{"formula": "diffusion of the pair of substitutional Zr and a vacancy on Si sites along the (112)[1-10] symmetric tilt grain boundary in C11b WSi2", "xc": "RPBE", "remark": "not checked against measurements", "defect segregation energy, E_seg, from the WSi₂ bulk to the boundary (negative for attraction) [eV]": -2.86}